When Ga5PSb4 in P4/mmm is calculated with LDA, the formation energy from the elements is 0.2 eV per atom.
When monoclinic Sr2Cr3MnO8 in P2_1 is calculated with r²SCAN, the highest spin magnetic moment among all atomic sites is 4.410 μ_B.
When SrCaS2 in R-3m is calculated with GGA-PBE, the elastic tensor component C13 is 32.75 GPa, the elastic tensor component C33 is 92.46 GPa, the elastic tensor component C44 is 41.16 GPa, the Poisson's ratio (Hill) is 0.225, the vL (polycrystal) is 5.652 km s⁻¹ and the polycrystalline transverse sound velocity is 3.368 km s⁻¹.
When ice VIII (H2O) (+1.8% shear strain between [110] and [001]) is calculated with PBE+D3(BJ), the effective mass of electrons is 0.45 m_e.